Computed values

Compound & Symmetry & System & Theory & Remark & Result \\
\hline
Pt2Ta2SSe7 & P3m1 & - & r²SCAN+D3(BJ) & - & density 8.433 g cm⁻³; average nearest-neighbor distance ⟨dNN⟩ 2.531 Å; a 3.589 Å; unit cell dimension c 23.60 Å; mean Pt-site bond distance (CN = 6) 2.487 Å \\
CrWN₂ (chromium tungsten nitride) & Cm & (001) biaxial strain, ε∥ = -2.25%, ε⊥ = 0 & DFT-PBEsol & doubtful & strain-induced change in total energy 23.34 meV atom⁻¹ \\
AsBiO₂Sr₂Te₃ & Cm & lattice fixed to that of Sr₂BiSbO₂Te₃ & hybrid DFT (HSE06) & - & average nearest-neighbor distance ⟨dNN⟩ 2.425 Å; average As-site bond length (first coordination sphere) 1.760 Å \\
Ni-Sn compound Ni₅Sn & Cmmm & - & DFT (r2SCAN) & - & DOS within ~0.2 eV of EF 1.364 states/eV per atom \\
MgTiBr₆ (magnesium titanium bromide) & R-3 & - & vdW-DF3-opt1 & - & volume 26 Å3/atom \\
As2S2Se & R3m & -0.5% biaxial strain in the (0001) plane & r²SCAN+D3(BJ) & - & strain-induced change in total energy 0.539 meV atom⁻¹; mean in-plane stress (negative in compression) -0.772 GPa \\
Ta₃Sb₄ (tantalum antimonide) & I4/mmm & - & hybrid DFT (HSE06) & - & calculated E_gap 0.0 eV \\
Mo₂S₂SeTe & - & two-dimensional (2D) nanosheet, +2.4% equibiaxial in-plane strain & DFT-PBEsol & - & electron effective mass 0.48 mₑ \\
AsC₂Fe₄Se & P-6m2 & - & hybrid DFT (HSE06) & doubtful: it relaxed to a cell whose proportions differ from the given one's by over 8% & volume 12 Å3/atom \\
C₃Hf₃N₂Ta₂ & I4/mmm & - & AM05 & - & calculated E_gap 0.0 eV \\
B6NP5 & Pmm2 & - & hybrid DFT (HSE06) & - & calculated E_gap 1.7 eV \\
FHZn & Pmn2₁ & lattice fixed to that of MgHF & G0W0+BSE & - & median energy of optical transitions 6.088 eV \\